Calculated properties

| Formula | Symmetry | Case | Theory | Remark | Result | lab value |
|---|---|---|---|---|---|---|
| KRbS₅ | #8 | - | r2SCAN | - | hole effective mass (harmonic mean over directions) 1.797 m_e; GH 4.00 GPa; aggregate Young's modulus Y (VRH) 10.35 GPa; ν_VRH 0.295; vL (polycrystal) 2.517 km s⁻¹ | - |
| HAlSeO5 | C2/c | on the lattice of HAlSO5 | r2SCAN | doubtful | hole effective mass (harmonic mean over directions) 2.892 m_e | - |
| C18H14O2Se2 | P-1 | +1.5% biaxial strain in the (010) plane, other dimensions held | r²SCAN+rVV10+SOC | doubtful | hole effective mass (harmonic mean over directions) 1.610 m_e | - |
| AlAgSeSO₈ | #12 | C2/m atomic arrangement with 100% mixed pairs | BEEF-vdW | doubtful | hole effective mass (harmonic mean over directions) 7.723 m_e | - |
| Zr₂SnSrO₆ | #146 | - | MS-B86bl | - | hole effective mass (harmonic mean over directions) 1.173 m_e | - |
| YbLiTe₂ | #74 | - | r2SCAN | doubtful | hole effective mass (harmonic mean over directions) 0.383 m_e | - |
| Si₂H₇NS | #9 | - | HSE06 | doubtful | hole effective mass (harmonic mean over directions) 1.726 m_e | - |
| TiSOCl₆ | #2 | -2% (001) biaxial strain | rev-vdW-DF2 | doubtful | hole effective mass (harmonic mean over directions) 2.394 m_e | - |
| C9H8ClNO3 | P-1 | at 1.5 GPa | r²SCAN+D3(BJ) | doubtful: the cell isn't fully relaxed | hole effective mass (harmonic mean over directions) 3.775 m_e | - |
| C₂₆H₁₆O₂ | #14 | +3% (010) biaxial strain, out-of-plane dimension fixed | r²SCAN+D3(BJ) | - | hole effective mass (harmonic mean over directions) 2.325 m_e | - |
| WMoZrO₈ | #8 | - | GLLB-SC | doubtful | hole effective mass (harmonic mean over directions) 2.531 m_e | - |
| BaNiF6 | R-3m | +4.5% biaxial strain in the (0001) plane | LDA | - | hole effective mass (harmonic mean over directions) 5.715 m_e; total energy per atom referenced to zero strain 20.89 meV atom⁻¹; avg. in-plane stress (+ = tension) 5.083 GPa | - |
| GaAlP2 | P3m1 | - | PBEsol | - | hole effective mass (harmonic mean over directions) 0.325 m_e | - |
| monoclinic WZnO₄ | - | -1% (010) biaxial strain | r2SCAN | doubtful | hole effective mass (harmonic mean over directions) 1.067 m_e | - |
| NbLa₂LiO₆ | #14 | +0.5% axial strain in the [001] direction | PBEsol | doubtful | hole effective mass (harmonic mean over directions) 2.365 m_e | - |
| KMnCl3 | Pm-3m | - | HISS | - | hole effective mass (harmonic mean over directions) 1.077 m_e; largest on-site spin moment 4.611 μ_B | KMnCl3 (orthorhombic, Pnma): ordered moment 3.78 μB (for Mn, 1.4 K) |
| Sb4SiSe8 | F-43m | - | r2SCAN | - | hole effective mass (harmonic mean over directions) 0.557 m_e | - |
| MgLi₂Cl₄ | #65 | - | r2SCAN | doubtful | hole effective mass (harmonic mean over directions) 1.477 m_e | - |
| TiNBr | #166 | +1.5% (0001) biaxial strain | TASK | - | hole effective mass (harmonic mean over directions) 1.548 m_e | - |
| B₇N₄P₃ | #119 | uniaxially strained by +3% along [100], zero transverse strain | r2SCAN | - | hole effective mass (harmonic mean over directions) 0.343 m_e; total energy per atom referenced to zero strain 11.99 meV atom⁻¹; uniaxial stress (+ tensile, − compressive) 15.63 GPa | - |
| InCdRbCl₆ | #149 | - | HSE06 | doubtful | hole effective mass (harmonic mean over directions) 6.334 m_e | - |
| TiCl₂ | #42 | -0.5% (010) biaxial strain | HSE06+D3 | doubtful | hole effective mass (harmonic mean over directions) 0.664 m_e | - |
| AlKTe₂ | #84 | - | PBEsol | - | hole effective mass (harmonic mean over directions) 0.844 m_e | - |
| ordered WTe₁.₇₅Se₀.₂₅ | #8 | - | r²SCAN+rVV10 | doubtful | hole effective mass (harmonic mean over directions) 1.245 m_e | - |
| MoSrS₄ | #141 | +1.5% (001) biaxial strain | TASK | - | hole effective mass (harmonic mean over directions) 2.182 m_e | - |
| AlWO₄ | #12 | +3% (100) biaxial strain | PBEsol | doubtful | hole effective mass (harmonic mean over directions) 6.309 m_e | - |
| β-SnSe | - | +3% (001) biaxial strain, out-of-plane dimension fixed | LDA | doubtful: the gap is so narrow that the bands may be inverted | hole effective mass (harmonic mean over directions) 0.112 m_e | unstrained SnSe (orthorhombic, Pnma): hole mass 0.15 m_e (density-of-states) |
| CdLiAgSiS₄ | #82 | - | r2SCAN | - | hole effective mass (harmonic mean over directions) 1.150 m_e | - |
| HfSnPt2S8 | C2/c | - | PBEsol | doubtful | hole effective mass (harmonic mean over directions) 0.954 m_e | - |
| ZnNa₂SiSe₄ | #82 | P = 4 GPa | vdW-DF | - | hole effective mass (harmonic mean over directions) 0.512 m_e | - |
| MgZn2Hg2Te5 | Cm | - | WC | - | hole effective mass (harmonic mean over directions) 0.145 m_e | - |
| TaRbO₃ | #221 | - | rev-vdW-DF2 | doubtful | hole effective mass (harmonic mean over directions) 1.374 m_e | - |